Calculated properties

Q: What does PBEsol give for a W substitutional on Mo (WMo) in TiTaMoRu [F4̄3m, no. 216] (on 1 of 8 sublattice sites)?
A: The substitution energy is 0.4 eV.

Q: What does PBEsol give for a Sr substitutional on W (SrW) in tungsten hemiboride [I4/mcm, no. 140] (on 1 of 16 sublattice sites)?
A: The substitution energy is 5.4 eV.

Q: What does MACE-MPA-0 (machine-learned potential) give for a Si substitutional on P (SiP) (site 1 of 2) in ordered YP₀.₈Sb₀.₂ [R3̄m, no. 166] (on 1 of 12 sublattice sites)?
A: The substitution energy is 2.3 eV.

Q: What does SG4 give for a Hg substitutional on In (HgIn) (site 1 of 2) in Pd₁₂In₃Sn [P4/mmm, no. 123] (on 1 of 6 sublattice sites)?
A: The substitution energy is 1.3 eV.

Q: What does PBEsol give for Ba substituting for W in 2H-WS2 [P63/mmc] (1 in 8) (remark: doubtful: it includes the strain energy of another functional's geometry)?
A: The substitution energy is 6.4 eV.

Task: estimate the PBEsol result for a Se substitutional on S (SeS) in Sc₄SbS₂ [P2₁/m, no. 11] (on 1 of 8 sublattice sites).
Answer: substitution energy 0.9 eV

Task: estimate the r2SCAN result for an Al substitutional on Ge (AlGe) in CrCoGe [P6₃/mmc, no. 194] (on 1 of 12 sublattice sites).
Answer: substitution energy 0.0 eV

Task: estimate the r2SCAN+D3(BJ) result for an As substitutional on C (AsC) in CsAgC₂ [P4₂/mmc, no. 131] (on 1 of 16 sublattice sites).
Answer: substitution energy 1.6 eV

Task: estimate the PBEsol result for a Zr substitutional on Ti (ZrTi) (site 2 of 3) in TiTaO₄ [Cmm2, no. 35] (on 1 of 6 sublattice sites).
Answer: substitution energy -0.4 eV

Q: What does PBEsol give for a Pb substitutional on Ge (PbGe) (site 2 of 2) in Y₂Ge [P31m, no. 157] (on 1 of 9 sublattice sites)?
A: The substitution energy is 0.7 eV.

Task: estimate the HSE06 result for a Tl substitutional on Sn (TlSn) (next to 2 Ge, 1 Si and 1 Sn) in ordered Sn₀.₃₇₅Ge₀.₃₇₅Si₀.₂₅ [Pm, no. 6] (on 1 of 12 sublattice sites).
Answer: substitution energy 1.2 eV

Q: What does SevenNet-l3i5 (machine-learned potential) give for K substituting for Sr (site 3 of 3) in SrSiO3 [P-1] (1 in 6)?
A: The substitution energy is 4.1 eV.

Task: estimate the BEEF-vdW result for a Sb substitutional on S (SbS) (site 1 of 4) in 6R-tantalum disulphide (on 1 of 16 sublattice sites) (remark: doubtful: the cells may differ in a second way, such as a distortion that only some of them made, so their differences needn't come from the stated change).
Answer: substitution energy 2.1 eV

Q: What does MACE-MPA-0 (machine-learned potential) give for a Br substitutional on Se (BrSe) (site 2 of 5) in ordered PtS₀.₂SeTe₀.₈ [P3m1, no. 156] (on 1 of 15 sublattice sites) (remark: doubtful: it includes the strain energy of another functional's geometry)?
A: The substitution energy is 0.4 eV.

Task: estimate the PBEsol result for a Ti substitutional on Zr (TiZr) (site 2 of 3) in Zr₃W₃Al₂C₄ [P3m1, no. 156] (on 1 of 12 sublattice sites).
Answer: substitution energy 0.0 eV

Task: estimate the r2SCAN result for Bi substituting for V in Zn3V2O8 [Cmce] (1 in 4).
Answer: substitution energy 7.0 eV

Q: What does AM05 give for Li substituting for Mg (next to 1 Bi, 1 In and 10 Mg) in Mg14InBi [P-6m2] (1 in 42) (remark: doubtful: it includes the strain energy of another functional's geometry)?
A: The substitution energy is -0.3 eV.

Task: estimate the HSE06 result for a Mo substitutional on Ga (MoGa) in wurtzite gallium monoarsenide (on 1 of 18 sublattice sites).
Answer: substitution energy 3.1 eV

Task: estimate the PBEsol result for a Ga substitutional on Sn (GaSn) (site 1 of 3) in Sn₃Sb₄ [C2/m, no. 12] (on 1 of 18 sublattice sites).
Answer: substitution energy 0.1 eV

Task: estimate the HSE06 result for Si substituting for Ga (14-fold site) in ScCoGa3 [Pm-3m] (1 in 18).
Answer: substitution energy 0.1 eV

Task: estimate the r2SCAN result for a Bi substitutional on Te (BiTe) (next to 4 Zn) in Mg₂Zn₄Se₃Te₃ [Cm, no. 8] (on 1 of 9 sublattice sites) (remark: doubtful).
Answer: substitution energy 2.1 eV

Q: What does r2SCAN+rVV10 give for a Sb substitutional on In (SbIn) in CsCl-type RhIn [Pm3̄m, no. 221] (on 1 of 16 sublattice sites)?
A: The substitution energy is 1.0 eV.

Q: What does r2SCAN+SOC give for a B substitutional on Si (BSi) (site 1 of 7) in SnSi₁₃ [Imm2, no. 44] (on 1 of 26 sublattice sites) (remark: doubtful: it includes the strain energy of another functional's geometry)?
A: The substitution energy is 0.9 eV.

Task: estimate the PBEsol result for Re substituting for Si (site 2 of 2) in Pd2Si [P31m] (1 in 9).
Answer: substitution energy 4.0 eV

Task: estimate the PBEsol result for a Zn substitutional on Al (ZnAl) in NbAuAl [P6̄m2, no. 187] (on 1 of 12 sublattice sites).
Answer: substitution energy 0.5 eV

Task: estimate the PET-OMat-S (machine-learned potential) result for a Sn substitutional on Nb (SnNb) in ordered Ta₀.₈Nb₀.₂W [P4/mmm, no. 123] (on 1 of 4 sublattice sites).
Answer: substitution energy 1.4 eV

Q: What does SevenNet-l3i5 (machine-learned potential) give for a Zn substitutional on Ge (ZnGe) in Yb₂SnGe₂ [P4/mbm, no. 127] (on 1 of 12 sublattice sites)?
A: The substitution energy is 0.4 eV.

Task: estimate the MACE-MPA-0 (machine-learned potential) result for a Si substitutional on P (SiP) (site 5 of 5) in Ga₅AlP₅As [P1, no. 1] (on 1 of 10 sublattice sites).
Answer: substitution energy 0.8 eV

Q: What does LDA give for a Cu substitutional on Pd (CuPd) (10-fold site) in Pd₅S₂ [P1̄, no. 2] (on 1 of 20 sublattice sites) (remark: doubtful: it includes the strain energy of another functional's geometry)?
A: The substitution energy is 0.2 eV.

Task: estimate the vdW-DF-cx result for a Ru substitutional on Ga (RuGa) in α-silver gallate [R3̄m, no. 166] (on 1 of 7 sublattice sites) (remark: doubtful: it includes the strain energy of another functional's geometry).
Answer: substitution energy 3.1 eV

Task: estimate the PBEsol result for an O substitutional on N (ON) (site 4 of 4) in ordered Ga₀.₂₅Al₀.₇₅N [Cc, no. 9] (on 1 of 16 sublattice sites).
Answer: substitution energy -0.7 eV

Task: estimate the PBEsol result for Cl substituting for O (4-fold site) in T′-La2CuO4 [I4/mmm] (1 in 20).
Answer: substitution energy 1.5 eV